Co at the Σ3(112)[1-10] symmetric tilt GB in fcc Rh, on Rh sites, solute coverage 5.65 atoms/nm² by DFT-r2SCAN -> d_min(Co-Rh) 2.49 Å, shortest Co–Co interatomic distance 2.69 Å, net Bader charge of the Co solute atom 0.40 e, extra boundary-normal displacement of the grains compared with the clean boundary (positive = expansion) -0.12 Å, Co solute magnetic moment 2.12 μB